1. amorphous In-Ga-Zn-O (In:Ga:Zn = 1:1:2), O atom (of a hydroxyl; neighbours Ga at 1.88 Å (which has 4 O), Zn at 2.04 Å (4 O); H at 0.981 Å; 0.98 Å from the defect) at interstitial H (charge +1; as a hydroxyl; nearest metals Ga at 2.3 Å, Zn at 2.4 Å, Ga at 2.7 Å, Zn at 2.9 Å and Ga at 3.6 Å): HSE06 ΔSCF on r2SCAN geometries (remark: a learned potential made the glass; without the cell's charged background, about 0.2 eV higher per unit of positive charge) O 1s core-level binding energy shift relative to the O average in the defect-free film 1.46 eV
2. α-quartz SiO2 [P3_221], H–C complex (H(i)–C(O)), charge +1, atom: O with 2 Si at 1.61 to 1.64 Å, 2.6 Å from the defect: PBEsol ΔSCF on r2SCAN geometries (remark: such values missed their lab check; less sure, as charge may have moved towards the hole) ΔEB(O 1s) relative to the perfect crystal 0.89 eV